Crystal & Space group & Theory & DOS at the Fermi level [states/eV per atom] \\
\hline
hexagonal Ga$_2$Li & P6/mmm & MS2 & 0.336 \\